Calculated properties

optPBE-vdW gives orthorhombic Na<sub>2</sub>ZnCuF<sub>6</sub> in Amm2 a net moment of 0.10 μB per atom.
LAK predicts that the (1 0 0) tetragonal Li<sub>2</sub>CN<sub>2</sub> surface in I4/mmm (5.5 Å thick film) has an electron affinity of 1.46 eV.
rev-vdW-DF2 gives Ca3Pt4Zn7 in P-1 a density of states within about 0.4 eV of the Fermi level of 0.383 states/eV per atom.
DD-r²SCANH predicts that a H<sub>i</sub><sup>0</sup> center in monoclinic InCrGaF<sub>6</sub> in C2 (periodic cell with 27 atoms) has a theoretical widest gap near the Fermi level of 5.619 eV, a theoretical gap between filled and empty levels of 5.619 eV, a net spin moment of the cell of 11 μB and a largest spin moment on one atom of 3.342 μB.
PET-OMat-S (machine-learned potential) predicts that tetragonal PtAg<sub>3</sub>Zn<sub>4</sub> in P4/mmm (remark: doubtful: it relaxed to a cell whose proportions differ from the given one's by over 8%) has an energy of formation of -0.18 eV per atom.
GAM gives a neutral Mg vacancy (site 1 of 3) in Mg3ZrIr4 in P4/mmm (32-atom cell, from the pure elements) (remark: doubtful: it includes the strain energy of another functional's geometry) a defect formation energy of 3.59 eV.
DFT (PBEsol) predicts that a neutral Cr-on-Rh antisite in CrIr2Rh in I-4m2 (32-atom cell) (remark: doubtful) has a density of states within about 0.4 eV of the Fermi level of 0.977 states/eV per atom, a spin polarisation near the Fermi level of 17.40 %, a net spin moment of the cell of 8.8 μB and a largest spin moment on one atom of 1.446 μB.
DFT (PBEsol) predicts that AgSn2As3 in Cc has a bulk modulus of 57 GPa.